H_i near the SiO₂/Si₀.₇₅Ge₀.₂₅(001) interface, Si₀.₇₅Ge₀.₂₅ strained to Si, 5.4 Å from interface 1 in a-SiO₂, bonded to 1 O for q = +1 and to 1 Si for q = -1 | HISS (remark: one site in one model; shallow levels aren't counted; its depth differs with its charge) | most stable defect charge state with the Fermi energy at the valence-band maximum of Si₀.₇₅Ge₀.₂₅: 1 e | q (E_F at Si₀.₇₅Ge₀.₂₅ CBM): -1 e